optB88-vdW//rev-vdW-DF2 run on surface reaction cyclo[SiSiSi](ads) → SiSiSi(ads) on Mo(321) (remark: the same calculation in rev-vdW-DF2 missed its lab check; an adsorbate's atoms are at most weakly bonded to each other; the saddle has no imaginary mode on a rigid slab) finished: forward barrier E_a,fwd, referenced to the adsorbed reactant = 0.07 eV
RPBE//rev-vdW-DF2 run on reaction Ru(Me-amd)2(CO)* → Ru(Me-amd)(CO)* + Me-amd* on Ru(10-11), Me-amd: N,N'-dimethylacetamidinate finished: forward barrier E_a,fwd, referenced to the adsorbed reactant = 0.41 eV